DFT results

At the LDA level, a sheet of Hf2VS4Se2 (C2/m) (1 layer) shows an electronic density of states near the Fermi level (within about 0.2 eV) of 0.516 states/eV per atom, a spin polarization near the Fermi level of 91.94 % and a largest local magnetic moment (spin contribution) of 1.024 μ_B.
According to HSEsol, the (101) surface of Y$_5$PtZn$_4$ (No. 123) (film thickness 13.8 Å) has an electronic density of states near the Fermi level (within about 0.2 eV) of 0.725 states/eV per atom.
At the r²SCAN level, the (11-20) surface of TiMo2RuN4 (P-3m1) (5.7 Å film) shows an electronic density of states near the Fermi level (within about 0.2 eV) of 0.577 states/eV per atom.
According to r²SCAN, Fe$_4$Pt$_5$Ni (No. 123) has an electronic density of states near the Fermi level (within about 0.2 eV) of 0.764 states/eV per atom, a spin polarization near the Fermi level of -62.66 %, a G$_{VRH}$ of 89.54 GPa, an E$_{Hill}$ of 236.4 GPa, an elastic stiffness coefficient c$_{11}$ of 378.6 GPa and an elastic stiffness coefficient c$_{12}$ of 104.5 GPa.
According to r2SCAN+D3(BJ), the (10-10) surface of Sc3ZnGa3Ge2 (P-62m) (5.9 Å film) has an electronic density of states near the Fermi level (within about 0.2 eV) of 0.348 states/eV per atom.
According to HSE06, the (110) surface of Ni$_3$Te$_2$Se$_4$ (No. 12) (film thickness 10.8 Å) has an electronic density of states near the Fermi level (within about 0.2 eV) of 0.437 states/eV per atom.
At the r2SCAN+rVV10 level, the (110) surface of gallium-III (No. 139) (film thickness 6.0 Å) (remark: doubtful) shows an electronic density of states near the Fermi level (within about 0.2 eV) of 0.400 states/eV per atom.
At the rev-vdW-DF2 level, a 2D sheet of WMo3ReS10 (Cm, #8) (1L nanosheet) shows an electronic density of states near the Fermi level (within about 0.2 eV) of 0.330 states/eV per atom.